With HSE06+rVV10 on r2SCAN+rVV10 geometries, we obtain for one Ag atom on suspended single-layer 1H-WSe2 with one O substituting for Se on the upper side (remark: not checked against measurements) a barrier to pass through the sheet from where it lands (from above) of 4.28 eV and a barrier to pass through the sheet from where it lands (from below) of 4.20 eV.
With rev-vdW-DF2//r2SCAN+rVV10, we obtain for the reaction O-H* + SiMe3(NMe2) → O-SiMe3* + HNMe2 (first ligand exchange) on hydroxylated monoclinic HfO2(001), with 7.6 bridging OH per nm² (1.06 nm² cell) (remark: r2SCAN+rVV10 missed its lab check on barriers) an activation barrier (from the adsorbed state) of 0.78 eV, a transition-state energy (relative to the separated reactants) of -0.08 eV, a reverse barrier (from the adsorbed products) of 1.21 eV and an overall barrier (largest rise from any state to a later one, desorption included) of 0.78 eV.
Calculations on the gas-phase dissociative ionization e⁻ + AsH2(OtBu) → AsH(OtBu)⁺ + H + 2 e⁻ with PBE0-D3(BJ)//ωB97X-D3(BJ) (remark: not checked against measurements) yield a thermochemical threshold energy at 0 K of 10.36 eV.
Calculations on an O atom (neighbours Zn at 1.91 Å (which has 3 O), Ga at 2.00 Å (5 O), In at 2.20 Å (7 O), In at 2.55 Å (5 O); 2.71 Å from the defect) at an O vacancy holding one H (charge -1; as H on metal; the missing O was bonded to 3 In; nearest metals In at 1.9 Å, In at 2.2 Å, In at 2.4 Å, In at 2.5 Å and Ga at 3.6 Å) in amorphous 5:1:6 indium-gallium-zinc oxide with r2SCAN (remark: such values missed their lab check; a learned potential made the glass; it may ionize in a larger cell; metals trap two of the electrons, and in HSE06 such forms are almost never as stable as charge +1; includes a lasting rearrangement of the glass) yield a quadrupole coupling C_Q of ¹⁷O of -2.00 MHz and a field-gradient asymmetry η of 0.45.
Calculations on C–C bond scission (C2* → 2 C*) on the Co–Si-terminated (110) surface of CoSi2 with rev-vdW-DF2 (remark: this method missed its lab check; the surface itself rearranges) yield an activation barrier from the adsorbed reactant of 1.59 eV.
Calculations on polar orthorhombic (Pca21) Hf0.25Zr0.75O2 (stress-free, one quasi-random Zr24Hf8O64 cell, single domain, axis 1 the long one and 3 along the polarization as counted from fluorite) with r2SCAN (remark: not checked against measurements) yield an elastic constant C44 of 89 GPa, an elastic constant C55 of 87 GPa and an elastic constant C66 of 126 GPa.
With r2SCAN, we obtain for nitrogen interstitial solute in the (112)[1-10] symmetric tilt grain boundary of MoSi2 with the C11b structure (most stable interstitial segregation site, A = 0.82 nm² per solute atom) (remark: not checked against measurements) a segregation energy from an interstitial site in bulk MoSi2 (negative if bound) of -1.57 eV.
With r2SCAN, we obtain for one O atom captured by the N monovacancy in hexagonal tantalum mononitride (P-6m2, hexagonal) (remark: not checked against measurements) a log10 of the vacancies per host atom needed to trap half of the O (100 °C) of -81.3, a log10 of the vacancies per host atom needed to trap half of the O (400 °C) of -45.4 and a log10 of the vacancies per host atom needed to trap half of the O (800 °C) of -28.7.
With HSE06 on r2SCAN geometries, we obtain for an O atom (bonded to 1 In, 1 Ga and 2 Zn at 1.86 to 2.24 Å) in amorphous InGaZnO4 (defect-free, melt-quenched sample 7) (remark: such values missed their lab check; a learned potential made the glass; the sign means little, as η is near 1) a quadrupole coupling C_Q of ¹⁷O of -1.20 MHz.
Calculations on an O atom (neighbours Ga at 1.84 Å (which has 4 O), In at 2.02 Å (4 O), In at 2.25 Å (5 O)) in amorphous In-Ga mixed oxide with a molar In-to-Ga ratio of 1:1 (melt-quench model no. 4, without defects, 1 eV smearing, energy calibration from the experimental ZnO peak position) with r2SCAN with half a core hole (remark: not checked against measurements; a learned potential made the glass) yield a peak cross-section of the O K-edge absorption (1st of 4 peaks) of 0.88 Mb, a peak cross-section of the O K-edge absorption (2nd of 4 peaks) of 0.86 Mb, a peak cross-section of the O K-edge absorption (3rd of 4 peaks) of 0.68 Mb and a peak cross-section of the O K-edge absorption (4th of 4 peaks) of 0.54 Mb.
Calculations on atomic B adsorbed on Ni-terminated δ-Ni2Si(100) (axes b < a < c) with rev-vdW-DF2 (remark: this method missed its lab check) yield a formation energy (against BH3(g) and H2(g)) of -0.43 eV.
With r2SCAN+rVV10, we obtain for rutile-type TiO2 ((100) film strained 50% of the way to the lattice of SnO2, space group Pnn2, the ideal rutile cell's axes) (remark: not checked against measurements) a lattice constant a of 4.453 Å, a lattice constant b of 4.665 Å, a lattice constant c of 3.076 Å and a volume per formula unit of 31.95 Å³.
With rev-vdW-DF2//r2SCAN+rVV10, we obtain for the reaction Ru(tmm)(CO)3 → Ru(CO)3* + tmm* (Ru(tmm)(CO)3 = tricarbonyl(trimethylenemethane)ruthenium) on pristine C54-TiSi2(001) (1.57 nm² supercell) (remark: r2SCAN+rVV10 missed its lab check on barriers; from a constrained structure, not a true saddle; the slab has a lower form) an activation barrier (from the adsorbed state) of 0.26 eV and a transition-state energy (relative to the separated reactants) of -2.45 eV.
With LAK on r2SCAN geometries, we obtain for an O atom (bonded to 1 In, 1 Ga and 2 Zn; 2.96 Å from the defect) at an O vacancy holding one H (charge +1; as H on metal; the missing O was bonded to 1 Ga and 3 Zn; nearest metals Ga at 1.7 Å, Zn at 2.1 Å, Zn at 2.1 Å, Zn at 2.3 Å and Ga at 3.0 Å) in amorphous 1:3:2 indium-gallium-zinc oxide (remark: such values missed their lab check; a learned potential made the glass) a quadrupole coupling C_Q of ¹⁷O of -2.84 MHz.
With DD-PBE0 on HSE06 geometries, we obtain for a Ti vacancy in rutile (titania) (spin-1/2 center with charge -3 and roughly C1 symmetry) (remark: this charge is never the stable one) a net spin on all the O atoms of 1.07 electrons and a net spin on all the Ti atoms of -0.07 electrons.
Calculations on the gas-phase reaction InCl2(NiPr2) → InCl2 + NiPr2 with a collision-limit estimate on CCSD(T)//PBE0-D3(BJ) (remark: not checked against measurements) yield a log10 of an upper bound on the high-pressure rate constant in s⁻¹ (200 °C) of -7.1, a log10 of an upper bound on the high-pressure rate constant in s⁻¹ (300 °C) of -2.4 and a log10 of an upper bound on the high-pressure rate constant in s⁻¹ (400 °C) of 0.9.
Calculations on a free-standing (01-12)-cut membrane of corundum-structured Ga2O3 (R-3c) comprising 6 cationic layers (hkl relative to a 5.0 Å × 5.0 Å × 13.4 Å cell, unpassivated) with LDA on r2SCAN+rVV10 geometries (remark: not checked against measurements) yield a surface energy (mean of both faces) of 1.60 J/m2, an energy relative to the bulk β (C2/m) phase of 437.4 meV per cation, an energy of the crystal that it was cut from relative to the bulk β (C2/m) phase of -6.1 meV per cation and a magnitude of the difference between its faces' vacuum levels of 0.00 eV.
Calculations on the etch step F2(g) → F (on a further Si and a further Si) + F (on the site's own Si), with the surface's Si-Si parted (the first reaction of F2 near the Si-Ge back bond of (*Ge)2SiF2; once the site has reacted with 1 F2; Ge in place of three of the site's Si neighbours) on Si(100)-(2×1):F with one F on each dimer atom (1.18 nm² surface cell) with transition-state theory on HSE06-D3(BJ)//r2SCAN+rVV10 (remark: r2SCAN+rVV10 missed its lab check on barriers; another bond may react more easily; the saddle may be that of another motion) yield a log10 of the rate of crossing the barrier in s⁻¹ (from the gas at 1 Torr, per free site, 25 °C) of 1.3, a log10 of the rate of crossing the barrier in s⁻¹ (from the gas at 1 Torr, per free site, 250 °C) of 2.1 and a log10 of the rate of crossing the barrier in s⁻¹ (from the gas at 1 Torr, per free site, 600 °C) of 2.7.
Calculations on dissociative electron ionisation of an isolated SbClBr2 molecule giving neutral SbClBr, Br⁺ and 2 outgoing electrons with CCSD(T)//ωB97X-D3(BJ) (remark: not checked against measurements) yield a thermochemical threshold energy at 0 K of 14.41 eV.
Calculations on rock salt hafnium mononitride with r2SCAN + Boltzmann transport with electron-phonon scattering (remark: this method missed its lab check) yield a phonon-limited resistivity at 295 K of 15.3 μΩ cm and an electron mean free path at 295 K, as ρλ over the phonon-limited resistivity of 4.29 nm.
With r2SCAN, we obtain for a Zn atom (bonded to 5 O; 3.56 Å from the defect) at an O vacancy holding one H (charge +1; as H on metal; the missing O was bonded to 3 In and 1 Zn; nearest metals In at 2.0 Å, In at 2.3 Å, In at 2.5 Å, Zn at 2.6 Å and Zn at 2.6 Å) in amorphous In-Zn oxide (In:Zn = 1:1) (remark: not checked against measurements; a learned potential made the glass; without the cell's charged background, about 0.2 eV higher per unit of positive charge; with the core hole its sign may differ) an initial-state Zn 1s binding-energy shift (relative to its element's mean in the defect-free film) of -0.16 eV and an initial-state Zn 1s binding-energy shift (relative to the same atom without the defect) of 0.10 eV.
With PBE0-D3(BJ)//ωB97X-D3(BJ), we obtain for the gas-phase dissociative electron attachment e⁻ + Ge(NMe2) → Ge + NMe2⁻ (remark: not checked against measurements; an atom's spin-orbit lowering may be too small) a thermochemical threshold energy at 0 K of 2.73 eV.
With PBEsol, we obtain for a Na interstitial in wurtzite aluminium nitride (P63mc, hexagonal) (net charge +1 e) a distance from Na to Al (the 4th to 6th nearest Al) of 2.51 Å and a stretching force constant between Na and Al (the 4th to 6th nearest Al) of 4.2 eV/Å².
Calculations on a 2-atom Au cluster on Ru(0001), with a quarter layer of O in hcp hollows (2×2) (lowest form found, unreacted with the surface) with PBEsol (remark: the same calculation in r2SCAN+rVV10 missed its lab check) yield a binding energy per atom against isolated adatoms (positive if bound) of 0.09 eV, an energy to detach one atom as an isolated adatom of 0.17 eV, an energy per atom relative to the bulk metal of 0.51 eV and a binding energy per atom against free atoms (positive if bound) of 3.22 eV.